In<sub>3</sub>Cs<sub>3</sub>P<sub>2</sub> in R-3m
functional: SevenNet-0 (machine-learned potential)
remark: doubtful: it relaxed to a cell whose proportions differ from the given one's by over 8%
shear modulus (Hill average): 3.52 GPa
Young's modulus (Hill average): 9.83 GPa
elastic constant C11: 20.44 GPa
elastic constant C12: 13.60 GPa
elastic constant C13: 12.15 GPa
elastic constant C33: 24.11 GPa

1T-SnS<sub>2</sub>, sheared by +1.2% between the [1-100] and [11-20] axes
functional: r2SCAN+D3(BJ)
remark: doubtful
electron effective mass: 0.43 electron masses

HfTiCN in R3m
functional: DFT-LDA
formation energy: -1.74 eV per atom

Al<sub>3</sub>Rh<sub>5</sub> in Cmmm
functional: DFT (PBEsol)
volume: 13.4 Å³ per atom

AlNi<sub>2</sub>Mg in P6<sub>3</sub>/mmc
functional: r2SCAN meta-GGA
density of states within about 0.2 eV of the Fermi level: 0.541 states/eV per atom
shear modulus (Hill average): 53.38 GPa
Young's modulus (Hill average): 136.3 GPa
energy relative to the P4/mmm structure: 116.3 meV/atom
Poisson's ratio (Hill average): 0.276
longitudinal speed of sound in a polycrystal: 5.833 km/s

SnGeSe<sub>4</sub> in P-42c
functional: r2SCAN meta-GGA
elastic constant C33: 35.58 GPa
elastic constant C44: 20.70 GPa
Poisson's ratio (Hill average): 0.303
longitudinal speed of sound in a polycrystal: 2.822 km/s
transverse speed of sound in a polycrystal: 1.499 km/s
elastic Debye temperature: 161.4 K

Mn<sub>2</sub>NbTe<sub>6</sub> in C2/m
functional: PBEsol+DMFT
largest lasting moment of a d shell in the paramagnet: 2.798 μB
largest instantaneous moment of a d shell: 3.126 μB

Co<sub>2</sub>TiGe in Pm-3m
functional: DFT (PBEsol)
bulk modulus: 190 GPa

Sn<sub>6</sub>S<sub>2</sub>OTe<sub>3</sub> in C2/m
functional: PET-MAD-S 1.6 (machine-learned potential)
lowest optical phonon at the zone centre (negative if imaginary): -234.5 cm⁻¹

TlNO<sub>2</sub> in P3<sub>1</sub>21, ε<sub>biax</sub> = +2.4% in the (0001) plane, all other strains zero
functional: HSE06 hybrid DFT
computed band gap: 3.36 eV

AgCuY<sub>2</sub>O<sub>4</sub> in P-6m2
functional: r2SCAN meta-GGA
remark: doubtful
hole mass (harmonic mean over directions): 4.003 m_e

WNb<sub>3</sub> in Immm
functional: MN15-L
computed band gap: 0.00 eV